Calculated properties

GdPt3 (Pm-3m) was studied in r2SCAN, where its mass density equals 17.64 g cm⁻³, its energy relative to the most stable decomposition products equals -24 meV/atom, its cohesive energy Ec equals 6.27 eV/atom and its D(EF) equals 0.69 per eV per atom.
Within r2SCAN+rVV10, VTe3 (Cmcm) is found to have a mass density of 7.14 g cm⁻³, an energy relative to the most stable decomposition products of 162 meV/atom, a cohesive energy Ec of 3.36 eV/atom and a D(EF) of 0.38 per eV per atom.
Within r2SCAN+U, alpha-NaVO2 is found to have a mass density of 4.21 g cm⁻³ and an energy relative to the most stable decomposition products of -51 meV/atom.
Mn2RhPb3 (Cmmm) was studied in r2SCAN, where its mass density equals 10.42 g cm⁻³, its energy relative to the most stable decomposition products equals 179 meV/atom, its cohesive energy Ec equals 3.40 eV/atom and its D(EF) equals 0.35 per eV per atom.
Within HSE06, La7Y24AlO48 (R-3) is found to have a mass density of 5.29 g cm⁻³ and an energy relative to the most stable decomposition products of 51 meV/atom.
Within PBEsol, ordered Hg0.5Cd0.5Te (P-4m2) is found to have a mass density of 6.87 g cm⁻³, an energy relative to the most stable decomposition products of 4 meV/atom and a D(EF) of 0.00 per eV per atom.
Within r2SCAN, W2N3 (Cm) is found to have a mass density of 12.52 g cm⁻³, an energy relative to the most stable decomposition products of -112 meV/atom, a cohesive energy Ec of 6.62 eV/atom and a D(EF) of 0.02 per eV per atom.
α-TeO2 was studied in r2SCAN+rVV10, where its mass density equals 6.06 g cm⁻³, its energy relative to the most stable decomposition products equals -63 meV/atom and its cohesive energy Ec equals 3.84 eV/atom. Measurements on TeO2 (P43212) find a density of 5.99 g/cm³ (tetragonal, 298 K, X-ray density) and a cohesive energy of 241.8 kcal/mol.
Within r2SCAN, U2TcN2 (I4/mmm) is found to have a mass density of 13.52 g cm⁻³, an energy relative to the most stable decomposition products of 42 meV/atom, a cohesive energy Ec of 6.52 eV/atom and a D(EF) of 0.94 per eV per atom.
BiInO4 (P2/c) was studied in r2SCAN, where its mass density equals 8.22 g cm⁻³, its energy relative to the most stable decomposition products equals 28 meV/atom and its cohesive energy Ec equals 3.97 eV/atom.
CrMn6Ge6 (P6/mmm) was studied in r2SCAN, where its mass density equals 7.42 g cm⁻³, its energy relative to the most stable decomposition products equals 56 meV/atom, its cohesive energy Ec equals 3.64 eV/atom and its D(EF) equals 0.34 per eV per atom.
Within r2SCAN+rVV10, Na2HgSnS4 (I-4) is found to have a mass density of 3.92 g cm⁻³, an energy relative to the most stable decomposition products of 63 meV/atom and a cohesive energy Ec of 3.13 eV/atom.